LaAuO (space group P4/nmm), interstitial H by DD-RSH-CAM (remark: The perfect crystal gains by a distortion that a defect or a carrier set off in another calculation, so it is probably unstable at 0 K, and these numbers are for the undistorted form) -> (+1/0) charge transition level above the VBM 0.36 eV, (+1/0) charge transition level below the CBM 0.00 eV
2H-tungsten diselenide (space group P63/mmc), P–vacancy complex (P_{Se}–V_{Se}) by HSE06 hybrid DFT (remark: at or just beyond a band edge in HSE06) -> (+1/0) charge transition level above the VBM -0.03 eV, (+1/0) charge transition level below the CBM 1.47 eV
cubic yttria, Al–Si complex (Al_{Y}–Si_{Y}) by PBE0 (remark: some electrons of Al_Y–Si_Y(-2) may be the host's own) -> (−1/−2) charge transition level above the VBM 5.80 eV
Na6CdCl8 (space group Fm-3m), substitutional In impurity at the Cd site by HSE06 hybrid DFT (remark: further charges may be stable) -> (+1/−1) charge transition level above the VBM 3.80 eV, (+1/−1) charge transition level below the CBM 1.80 eV
M-holmium tantalate, vacancy on the O sublattice, on the 8f position with (x, y, z) = (0.24, 0.47, 0.21) by HSE06 hybrid DFT (remark: 4f levels left out) -> (+2/+1) charge transition level above the VBM 3.56 eV, (+2/+1) charge transition level below the CBM 2.15 eV, (+1/0) charge transition level above the VBM 3.86 eV, (+1/0) charge transition level below the CBM 1.86 eV, (0/−1) charge transition level above the VBM 5.18 eV, (0/−1) charge transition level below the CBM 0.54 eV
InPS4 (space group I-4), substitutional F impurity at the S site by r2SCAN with HSE06 band edges -> (+1/−1) charge transition level above the VBM 2.06 eV, (+1/−1) charge transition level below the CBM 1.43 eV
Zr2SeS3 (space group C2/m), Al on Zr's site, site 4i at 0.25 0 0.12 by DD-RSH-CAM (remark: further charges may be stable) -> (0/−1) charge transition level above the VBM 0.28 eV, (0/−1) charge transition level below the CBM 1.22 eV
La2Si2O7 (space group C2/m), Cl on O's site, site 8j at 0.23 0.14 0.23 by DD-RSH-CAM -> (+1/−1) charge transition level above the VBM 6.12 eV, (+1/−1) charge transition level below the CBM 2.01 eV